clean (110) surface of molybdenum, C atom (bonded to H and 2 C, and to Mo of the surface; C-C 1.47 Å, C-surface Mo 2.25 Å; one of 2 alike) of intact adsorbed (benzene)(1,3-cyclohexadiene)ruthenium, at a coverage of 0.89/nm² by r2SCAN ΔSCF on r2SCAN+rVV10 geometries (remark: its lab check passed, but had no case like this; partly dissociated, with a bond stretched by over 18%) → C 1s binding energy (referenced to the Fermi level, calibrated to one measured line) 283.77 eV
clean Si(100)-p(2×2) surface with asymmetric dimers, C atom (bonded to 2 H, N and C; one of 6 alike) of intact adsorbed Ta(NtBu)(NEt2)3, at a coverage of 0.42/nm² by HSE06 ΔSCF on r2SCAN+rVV10 geometries (remark: its lab check passed, but had no case like this; at best metastable, as a reacted form is lower) → C 1s binding energy (referenced to the vacuum level of the adsorbate-free surface, calibrated to one measured line) 290.56 eV
bare diamond(100) with an (2×1) reconstruction of symmetric dimers, surface C atom (bonded to 3 C, and to Al of the adsorbate; 0.1 Å above the adsorbate-free surface's top heavy atom) beside reacted AlMe2Cl (split into CH2AlCl (on C), CH3 (on C) and H (on C)), at a coverage of 0.99/nm² by PBEsol ΔSCF on r2SCAN+rVV10 geometries (remark: its lab check passed, but had no case like this; other products may be lower) → C 1s binding energy (referenced to the vacuum level of the adsorbate-free surface, calibrated to one measured line) 289.68 eV, C 1s chemical shift referenced to the substrate's own C 1s line -1.38 eV
hydroxylated m-ZrO2(-111) slab with 4.5 bridge-bonded OH per nm² of surface, C atom (bonded to 3 H and C) of intact adsorbed EtI, at a coverage of 0.75/nm² by PBEsol ΔSCF on r2SCAN+rVV10 geometries (remark: its lab check passed, but had no case like this) → C 1s binding energy (referenced to the vacuum level of the adsorbate-free surface, calibrated to one measured line) 290.21 eV